Simulation summary

At the PBEsol+DMFT at 600 K with a fixed double counting level, Ti6Ge5 (Ibam) shows a DMFT magnetic-ion character of the band-edge states (lesser of the two edge values, 0 if there is no gap or a broad band defines it) of 0.00 %.